Computed values

compound, system, functional, remark, result
reaction Mo((CH3)3CNH)((CH3)3CN)N* → Mo((CH3)3CN)2N* + H* on Mo/N-terminated β-Mo2N(001), -, RPBE//rev-vdW-DF2, "the program warned about an electronic state; the barrier may be far too high, as the path may not begin at the reactant's lowest pose", forward activation barrier from the adsorbed reactant 1.42 eV
reaction Hf(cyclo[CCHCHCHCH])CpCl* → Hf(cyclo[CCHCHCHCH])Cl* + (Cp)* on Hf/N-terminated HfN(100), -, RPBE//rev-vdW-DF2, -, forward activation barrier from the adsorbed reactant 1.04 eV
the reaction HI* → H* + I* on Si-terminated TaSi2(10-12) precovered with 6.5 I per nm², 1.53 nm² cell, optB88-vdW//rev-vdW-DF2, "the same calculation in rev-vdW-DF2 missed its lab check on clean surfaces' barriers; the surface itself rearranges; an adsorbed state may be short-lived; the barrier may be too high, as the path starts above the reactants' lowest state; the layer rearranges into a higher form than its reference, and a lower one may exist; the search may have missed a lower arrangement of the layer", forward activation barrier from the adsorbed reactant 1.12 eV
reaction Si3H8* → SiH3SiH2* + SiH3* on Ni-terminated δ-Ni2Si(100) (axes b < a < c) precovered with 5.7 CO per nm², surface cell area 1.05 nm², r²SCAN+rVV10//rev-vdW-DF2, "the same calculation in rev-vdW-DF2 missed its lab check on clean surfaces' barriers; the layer rearranges into a higher form than its reference, and a lower one may exist; it may split as it lands; the barrier may be too high, as the path starts above the reactants' lowest state", forward activation barrier from the adsorbed reactant 0.91 eV
"dissociation of one (CH3)3CN ligand from adsorbed Mo((CH3)3CN)2(N(CH3)2)2, giving Mo((CH3)3CN)(N(CH3)2)2* and (CH3)3CN*, on Mo(321) at a NH precoverage of 9.0 nm⁻²", surface cell area 1.67 nm², rev-vdW-DF2, "this method missed its lab check on clean surfaces' barriers; the layer rearranges into a higher form than its reference, and a lower one may exist; it may split as it lands; the barrier may be far too high, as the path may not begin at the reactant's lowest pose; the search may have missed a lower arrangement of the layer; DFT didn't follow the whole path", forward activation barrier from the adsorbed reactant 2.46 eV
decomposition of surface-bound NH2N to surface-bound NH2 and nitrogen adatom on Rh(100), -, optB88-vdW//rev-vdW-DF2, the same calculation in rev-vdW-DF2 missed its lab check, forward activation barrier from the adsorbed reactant 0.59 eV
"SiHCl3(ads) → SiCl3(ads) + H(ads) on Mo3Si(110) (Si termination, I precoverage 5.9 nm⁻²)", surface cell area 1.35 nm², r²SCAN+rVV10//rev-vdW-DF2, "the same calculation in rev-vdW-DF2 missed its lab check on clean surfaces' barriers; the barrier may be too high, as the path starts above the reactants' lowest state; the layer rearranges into a higher form than its reference, and a lower one may exist", forward activation barrier from the adsorbed reactant 1.78 eV; energy of the activated complex relative to the reactant in the gas phase 1.45 eV
CH3C(CH)O* → CH3CO* + CH* on Pt(111), -, rev-vdW-DF2, this method missed its lab check, forward activation barrier from the adsorbed reactant 0.81 eV
step Ru(acac)2(CO)2* → Ru(CH3C(O)CHC(CH2)O)(acac)(CO)2* + H* on the (10-15) face of ruthenium precovered by 10.6 B atoms per nm², "1.69 nm² cell, acac: acetylacetonate", RPBE//rev-vdW-DF2, the surface itself rearranges; the search may have missed a lower arrangement of the layer, forward activation barrier from the adsorbed reactant 0.67 eV
reaction Co(tmeda)Cl2* → Co(CH3N(CH3)CH2CHN(CH3)CH3)Cl2* + H* on Si-terminated CoSi2(111) precovered with 8.1 H per nm², "1.49 nm² cell, tmeda: tetramethylethylenediamine", RPBE//rev-vdW-DF2, "an adsorbed state may be short-lived; it may split as it lands; the layer has a lower arrangement that the search missed; the barrier may be too low, as DFT didn't follow the whole path", forward activation barrier from the adsorbed reactant 1.61 eV
reaction SiHCl3* → SiHCl2* + Cl* on Si-terminated C54-TiSi2(111) precovered with 3.9 (Cp) per nm², surface cell area 1.82 nm², r²SCAN+rVV10//rev-vdW-DF2, the same calculation in rev-vdW-DF2 missed its lab check on clean surfaces' barriers; the layer has a lower arrangement that the search missed, forward activation barrier from the adsorbed reactant 1.95 eV; energy of the activated complex relative to the reactant in the gas phase 1.55 eV
reaction Al(dmap)Cl* → Al(dmap)* + Cl* on Al/Cu-terminated θ-CuAl2(101), dmap: 1-dimethylamino-2-propoxide, RPBE//rev-vdW-DF2, -, forward activation barrier from the adsorbed reactant 0.60 eV
reaction Hf(N(CH3)2)3* → Hf(N(CH3)2)2* + N(CH3)2* on Si-terminated HfSi(210) (axes b < c < a), -, rev-vdW-DF2, this method missed its lab check; the saddle has no imaginary mode on a rigid slab, forward activation barrier from the adsorbed reactant 1.38 eV
"SiClOCH3(ads) → SiOCH3(ads) + Cl(ads) on clean Si-terminated ZrSi2(021), axes c < a < b", -, RPBE//rev-vdW-DF2, -, forward activation barrier from the adsorbed reactant 0.62 eV
reaction Zr(CH3CH(CH2)CH3)Cp2Cl* → Zr(CH3C(CH2)CH3)Cp2Cl* + H* on Al-terminated D023-ZrAl3(110), -, r²SCAN+rVV10//rev-vdW-DF2, the same calculation in rev-vdW-DF2 missed its lab check, forward activation barrier from the adsorbed reactant 1.16 eV
decomposition of MoO2Br2* to MoOBr2* + O* over silicon-terminated tetragonal MoSi2(112) with preadsorbed bromine (6.5 atoms/nm²), surface cell area 1.24 nm², r²SCAN+rVV10//rev-vdW-DF2, the same calculation in rev-vdW-DF2 missed its lab check on clean surfaces' barriers; the surface itself rearranges; it may split as it lands; the layer has a lower arrangement that the search missed; the saddle has no imaginary mode on a rigid slab, forward activation barrier from the adsorbed reactant 1.29 eV